Simulation summary

According to r2SCAN with HSE06 band edges, a substitutional Al impurity at the Zn site in tetragonal LaZnSbO (P4/nmm, #129) (optimal growth conditions for forming the defect) has a formation energy at the VBM for charge state +1 of 1.16 eV and a formation energy at the VBM for charge state 0 of 1.74 eV.
At the r2SCAN meta-GGA level, the (101) surface plane of tetragonal SrRh2P2 (I4/mmm, #139) (outermost layer P, subsurface Rh) shows a direction-averaged surface stress (tensile positive) of 0.7 N/m.
According to r2SCAN with HSE06 band edges, a substitutional Ho impurity at the Ca site in orthorhombic BaCaGa4O8 (Imm2, #44) (optimal growth conditions for forming the defect) has a formation energy at the VBM for charge state +1 of -3.30 eV, a formation energy at the VBM for charge state 0 of 1.58 eV and a formation energy at the VBM for charge state -1 of 7.10 eV.
According to HSE06 hybrid DFT, the (100) surface of Pb3O4 (P42/mbc) (ending in Pb (out of PbO2) over 2 O (out of PbO2) and Pb, from the bulk band edges) has an ionization energy of 5.2 eV.
According to r2SCAN meta-GGA, the (01-12) surface of Y4RhZn2Al (R-3m) (ending in Zn over Y) has a direction-averaged surface stress (tensile positive) of 2.1 N/m.
At the r2SCAN with HSE06 band edges level, a substitutional F impurity at the O site in tetragonal Sc2WO6 (P42/mnm, #136) (Wyck. 4f, x/a = 0.29, y/b = 0.29, z/c = 0) (remark: further charges may be stable) shows a FWHM at 300 K of the luminescence from hole capture by a centre of charge 0 of 0.67 eV.
At the HSE06 hybrid DFT level, the (101) surface plane of orthorhombic chromium antimony triselenide (CrSbSe3) (Pnma, #62) (outermost layer Sb, subsurface half a plane of Se and Se, from the bulk band edges) shows a CBM depth below vacuum of 3.1 eV.
According to r2SCAN with HSE06 band edges, an O self-interstitial in monoclinic AgIn(SO4)2 (C2/m, #12) (optimal growth conditions for forming the defect) (remark: further charges may be stable) has a formation energy at the VBM for charge state 0 of 3.43 eV, a formation energy at the VBM for charge state -1 of 5.07 eV and a formation energy at the VBM for charge state -2 of 8.47 eV.
According to HSE06 hybrid DFT, a configurationally random alloy of InN0.979As0.021 (P63mc, #186) has a calculated band gap with SOC of 0.54 eV, a calculated Eg bowing factor of 6.01 eV and a band gap bowing with SOC of 6.67 eV.
At the HSE06 hybrid DFT level, a substitutional Ni impurity at the Mg site in orthorhombic BaCaMgSbP (Cmc21, #36) shows a (0/-1) acceptor level above the valence band of 0.60 eV and a (0/-1) acceptor level below the conduction band of 0.70 eV.
At the r2SCAN meta-GGA level, monoclinic Ba3Fe2PtO9 (C2/m, #12) shows a Pt spin moment magnitude (with SOC) of 0.22 Bohr magnetons.
According to HSE06 hybrid DFT, a substitutional Mg impurity at the Al site next to a substitutional C impurity at the Al site in α-aluminum oxide (R-3c, #167) (remark: shallow levels aren't counted) has a highest stable q of 3 e.